First-principles data

* RuO₂ on CO-precovered Ru(0001) (7.9 CO/nm²), supercell area of 1.02 nm²: rev-vdW-DF2 nearest-neighbour distance from adsorbate Ru to surface Ru 2.37 Å, smallest bond length between O of the adsorbate and Ru of the surface 2.00 Å, max. Ru-O bond length (adsorbate) 1.85 Å